Al₅P₂AsSb₂ in R3m; r2SCAN+SOC; calculated direct band gap 0.887 eV
ordered InP₀.₅As₀.₅ in C2/m; TPSSh; calculated direct band gap 0.797 eV